Computed values

Task: estimate the LDA result for a freestanding sheet of BrGeI.
Answer: computed minimum direct band gap 2.709 eV